C (No. 227), pair made of Be on a lattice site and N on a lattice site, lowest-energy configuration for each charge state
functional: r²SCAN
lowest principal elastic dipole moment at charge 0 (positive sign: defect expands the lattice): 3.8 eV
intermediate eigenvalue of the elastic dipole tensor in charge state 0 (positive for lattice expansion): 11.4 eV
maximum eigenvalue of the elastic dipole tensor Pij for q = 0 (positive = expansive): 12.6 eV

θ-TaN (P-6m2), interstitial He, in the lowest form on its migration path
functional: r²SCAN
remark: a doubtful electronic state; not checked against measurements
lowest principal elastic dipole moment (positive sign: defect expands the lattice): 5.8 eV
intermediate eigenvalue of the elastic dipole tensor (positive for lattice expansion): 12.1 eV
elastic dipole tensor, max. principal value (> 0 for expansion): 12.1 eV